crystal & space group & functional & net spin moment [μB/atom] \\
\hline
Hg2GeTe4 & I-4 & DFT (r2SCAN) & 0.00 \\
Cu2B2SeS3 & C2 & hybrid DFT (HSE06) & 0.00 \\
Y3SnC & Pm-3m & r2SCAN+rVV10 & 0.00 \\
GeSi15 & P1 & hybrid DFT (HSE06) & 0.00 \\